First-principles data

DFT (PBEsol) predicts that SnFeAg2S4 (space group Fmm2) has a lattice parameter along the a axis of 7.753 angstrom, a cell parameter along the b axis of 7.762 angstrom, a lattice parameter c of 11.60 angstrom, a density ρ of 4.935 g/cm³, a nearest-neighbor distance averaged over all atoms of 2.334 angstrom and a distance from tin to the closest atom in its first coordination shell of 2.483 angstrom. Experimentally, SnFeAg2S4 (hocartite, I-42m) has a density of 4.77 g/cm³ (calculated for ideal formula, X-ray cell). DFT (r2SCAN) predicts that Al3InSb2As2 (space group Cm) (+1.6% biaxial strain in the (010) plane) has a lattice parameter along the a axis of 14.41 angstrom, a cell parameter along the b axis of 4.216 angstrom, a lattice parameter c of 7.483 angstrom, a density ρ of 4.369 g/cm³, a nearest-neighbor distance averaged over all atoms of 2.576 angstrom and a distance from antimony to the closest atom in its first coordination shell of 2.625 angstrom. r²SCAN+D3(BJ) gives 2H-SnS2 (space group P-3m1) (at 4.5 GPa) a lattice parameter along the a axis of 3.607 angstrom, a lattice parameter c of 5.511 angstrom, a density ρ of 4.888 g/cm³, a nearest-neighbor distance averaged over all atoms of 2.543 angstrom, a distance from tin to the closest atom in its first coordination shell of 2.543 angstrom and a largest Sn–ligand distance in the first coordination shell of 2.543 angstrom. Experiment gives SnS2 (P-3m1) at ambient pressure a = 3.651, c = 5.904 Å (single crystal, vapor transport, 750-700 C, X-ray diffraction). Experiment gives SnS2 (hexagonal, P-3m1) at ambient pressure a density of 4.5 g/cm³. DFT (r2SCAN) gives In3SeS (space group P2/m) a lattice parameter along the a axis of 6.979 angstrom, a cell parameter along the b axis of 3.995 angstrom, a lattice parameter c of 9.615 angstrom, a density ρ of 5.822 g/cm³, a nearest-neighbor distance averaged over all atoms of 2.799 angstrom and a lattice parameter β (conventional cell) of 104.3 degrees. DFT (r2SCAN) predicts that InSnRbBr4Cl2 (space group C2) (-2.4% biaxial strain in the (001) plane) has a lattice parameter along the a axis of 6.956 angstrom, a cell parameter along the b axis of 12.59 angstrom, a lattice parameter c of 7.601 angstrom, a density ρ of 3.548 g/cm³, a nearest-neighbor distance averaged over all atoms of 2.719 angstrom and a distance from rubidium to the closest atom in its first coordination shell of 3.255 angstrom. DFT (r2SCAN) gives InSbO3 (space group R3m) (at 3 GPa) a lattice parameter along the a axis of 5.923 angstrom, a lattice parameter c of 7.517 angstrom, a density ρ of 6.207 g/cm³, a nearest-neighbor distance averaged over all atoms of 2.012 angstrom, a distance from antimony to the closest atom in its first coordination shell of 1.996 angstrom and a largest Sb–ligand distance in the first coordination shell of 1.996 angstrom. DFT (PBEsol) predicts that K4FrBr5 (space group Immm) has a lattice parameter along the a axis of 4.714 angstrom, a cell parameter along the b axis of 6.819 angstrom, a lattice parameter c of 23.84 angstrom, a density ρ of 3.376 g/cm³ and a nearest-neighbor distance averaged over all atoms of 3.282 angstrom. r²SCAN+D3(BJ) gives Rh3P3I5Cl (space group P31m) a lattice parameter along the a axis of 6.389 angstrom, a lattice parameter c of 8.432 angstrom, a density ρ of 5.970 g/cm³ and a nearest-neighbor distance averaged over all atoms of 2.450 angstrom. DFT (r2SCAN) predicts that SnGeSeTe (space group R3m) (at 0.5 GPa) has a lattice parameter along the a axis of 4.196 angstrom, a lattice parameter c of 21.86 angstrom, a density ρ of 5.949 g/cm³, a nearest-neighbor distance averaged over all atoms of 2.825 angstrom, a distance from germanium to the closest atom in its first coordination shell of 2.830 angstrom and a largest Ge–ligand distance in the first coordination shell of 3.142 angstrom. hybrid DFT (HSE06) gives Cd3Mg2Se3Te2 (space group R3m) (-3.6% uniaxial strain along [0001]) a lattice parameter along the a axis of 4.470 angstrom, a lattice parameter c of 52.08 angstrom, a density ρ of 4.853 g/cm³, a nearest-neighbor distance averaged over all atoms of 2.642 angstrom, a distance from tellurium to the closest atom in its first coordination shell of 2.741 angstrom and a largest Te–ligand distance in the first coordination shell of 2.803 angstrom. DFT (r2SCAN) gives MgMoPt6 (space group P4/mmm) a lattice parameter along the a axis of 3.933 angstrom, a lattice parameter c of 7.866 angstrom, a density ρ of 17.62 g/cm³ and a nearest-neighbor distance averaged over all atoms of 2.753 angstrom. DFT (r2SCAN) predicts that TaMgGe (space group P4/nmm) has a lattice parameter along the a axis of 3.986 angstrom, a lattice parameter c of 7.008 angstrom, a density ρ of 8.286 g/cm³ and a nearest-neighbor distance averaged over all atoms of 2.734 angstrom. DFT (r2SCAN) predicts that ferroelectric LiNbO3 (space group R3c) (+1.2% uniaxial strain along [0001]) has a lattice parameter along the a axis of 5.122 angstrom, a lattice parameter c of 14.05 angstrom, a density ρ of 4.614 g/cm³, a nearest-neighbor distance averaged over all atoms of 1.912 angstrom, a distance from oxygen to the closest atom in its first coordination shell of 1.877 angstrom and a largest O–ligand distance in the first coordination shell of 2.242 angstrom. Measurements on unstrained LiNbO3 (R3c) find a = 5.148 Å (single crystal) and a density of 4.644 g/cm³ (single crystal, congruent composition). DFT (r2SCAN) predicts that NaRb5SOTe (space group P4mm) has a lattice parameter along the a axis of 5.837 angstrom, a lattice parameter c of 11.15 angstrom, a density ρ of 2.735 g/cm³ and a nearest-neighbor distance averaged over all atoms of 2.833 angstrom. HSE06+D3 predicts that AgScTe2 (space group P-3m1) has a lattice parameter along the a axis of 4.175 angstrom, a lattice parameter c of 6.882 angstrom, a density ρ of 6.522 g/cm³, a nearest-neighbor distance averaged over all atoms of 2.944 angstrom and a minimum nearest-neighbour distance for Ag of 2.997 angstrom. DFT (r2SCAN) gives SiSn (space group Imm2) (-1.5% uniaxial strain along [001]) a lattice parameter along the a axis of 4.259 angstrom, a cell parameter along the b axis of 7.396 angstrom, a lattice parameter c of 7.212 angstrom, a density ρ of 4.291 g/cm³, a nearest-neighbor distance averaged over all atoms of 2.480 angstrom and a distance from silicon to the closest atom in its first coordination shell of 2.369 angstrom.